First-principles data

According to r2SCAN+rVV10, Na4Sb3Sn in Pmm2, no. 25 has a ΔHf of -0.39 eV per atom.
At the PBEsol, Reuss's bound at 300 K level, CaLaTc4Si4 in P4/mmm shows a Reuss-averaged bulk modulus at 300 K (PBEsol) of 126.9 GPa.
At the PBE level, Ti2Ni2B3C2 in I4/mmm shows a volume of 9.8 Å3/atom.
According to anisotropic Eliashberg theory in PBEsol, L11 AgPd in R-3m, no. 166 has a Tc obtained by solving the anisotropic Eliashberg equations of 0.0 K.
According to r2SCAN+rVV10, BaCaCl8 in P-1, no. 2 has a ΔHf of -1.77 eV per atom.
According to r2SCAN+rVV10, KMoNO2 in Pbcm, no. 57 has a net magnetization of 0.00 Bohr magnetons per atom.
According to r²SCAN, Cd(HCO2)2 in Pnnm, no. 58 has a net magnetization of 0.00 Bohr magnetons per atom.
According to r²SCAN, H2La2Se in P-3m1, no. 164 has a calculated density of 5.80 g/cc, an energy above the convex hull of competing phases of -21 meV/atom, an atomisation energy per atom of 4.38 eV per atom and a DOS at the Fermi level of 0.19 per eV per atom.